First-principles data

ordered Be$_2$Zn$_3$Se$_{1.5}$S$_{0.5}$Te$_3$ (Pm)
functional: PBE
remark: doubtful: the cell and its end members may not have kept one structure
energy of mixing from Be2Zn3Se2Te3 and Be2Zn3S2Te3 in the Cm structure: 5.154 meV/atom